Simulation summary

| compound | case | method | remark | log10 uptake rate on W(110) minus log10 uptake rate on InGaZnO4 at 150 °C | log10 uptake rate on W(110) minus log10 uptake rate on InGaZnO4 at 250 °C | log10 uptake rate on W(110) minus log10 uptake rate on InGaZnO4 at 350 °C |
|---|---|---|---|---|---|---|
| pair of bare W(110) and, as its reference, amorphous InGaZnO4 with 6.9 OH/nm² | initial uptake of tetrakis(dimethylamido)hafnium after the inhibitor (dimethylamino)trimethylsilane (100 Pa; a full layer wherever it stays), 10 Pa precursor partial pressure | transition-state theory on optB88-vdW//r²SCAN+rVV10 (no better than guessing on published processes) | r2SCAN+rVV10 missed its lab check on sticking probabilities; first steps on ideal surfaces, not a film's selectivity; one patch of a glass that a learned potential made; the slab has a lower form; this approach missed its lab check on selectivity; uptake on InGaZnO4 is rough; uptake on W(110) may be too high | 20.0 | 15.9 | 13.2 |